DFT results

- La$_{2}$MnIr$_{3}$P$_{4}$ (lanthanum manganese iridium phosphide) (P-4m2), neutral Mn$_\text{P}$ center (site 1 of 3), vs. pure elements, 30 atoms/cell: DFT (PBEsol) (remark: doubtful: the cell isn't fully relaxed) defect formation enthalpy ΔH$_{f}$ 1.9 eV
- Nb$_{6}$Mo$_{5}$Pt intermetallic (C2/m): mBEEF average DOS within approximately ±0.4 eV of the Fermi level 0.576 states/eV per atom
- CoPtPdNi (I-4m2), (100) surface, 7.5 Å film: HSE06 hybrid DFT work function 4.7 eV
- TaNb$_{2}$CN$_{2}$ (P3m1), neutral V$_\text{Nb}$ center (site 1 of 4), 48-atom host supercell: optB88-vdW average DOS within approximately ±0.4 eV of the Fermi level 0.323 states/eV per atom
- RuRh$_{2}$Pd intermetallic (R-3m), (11-20) facet, thickness t = 8.0 Å: r2SCAN+SOC γ$_{surf}$ 2.5 J/m2
- AuAg$_{2}$Sn intermetallic (I-4m2), Pd$_\text{Au}$ center, 1 out of 8: PET-OMAD-S (machine-learned potential) substitution energy E$_{sub}$ -0.5 eV
- Cu$_{2}$PSe$_{4}$ (I-42m), (101) facet, thickness t = 14.5 Å: DFT (PBEsol) work function 5.3 eV
- B5P2AsBiSb (P1): HSE03 longitudinal wave velocity of the polycrystalline aggregate 7.065 km/s, transverse sound velocity v$_{t}$ of the polycrystalline aggregate 4.542 km/s, θ$_{D}$^el 607.9 K
- Mn2RuZnN (P4/mmm), neutral N vacancy, 40-atom cell, from the pure elements: r2SCAN meta-GGA defect formation enthalpy ΔH$_{f}$ 0.4 eV
- Sr$_{2}$LuNbO$_{6}$ (strontium lutetium niobium oxide) (P2$_{1}$/c), (010) facet, thickness t = 11.6 Å: HISS E$_{vac}$ − E$_{CBM}$ 1.8 eV
- Pd4Cu3As (I4/mmm), neutral Pd-on-Cu antisite (next to 1 As, 5 Cu and 8 Pd), 32-atom cell, from the pure elements: r2SCAN meta-GGA defect formation enthalpy ΔH$_{f}$ 0.1 eV
- SnGe4S2Te3 (R3m): DFT (PBEsol) harmonic mean of the directional hole effective masses 0.114 m0
- CaCu$_{3}$Ge$_{4}$O$_{12}$ (Im-3): DFT-LDA (remark: doubtful: it includes the strain energy of another functional's geometry) heat of formation -1.8 eV/atom
- Pt$_{7}$Cu$_{5}$ intermetallic (Pmm2), neutral H$_\text{i}$ center, 36-atom supercell, Cu-rich conditions: r2SCAN+SOC (remark: doubtful: it includes the strain energy of another functional's geometry) defect formation enthalpy ΔH$_{f}$ 0.4 eV
- Rh2NiInB (P4/mmm): PET-OMat-S (machine-learned potential) compression modulus 180 GPa
- InGaS$_{3}$ (indium gallium sulfide) (Cc): DFT (PBEsol) median optical excitation energy 5.453 eV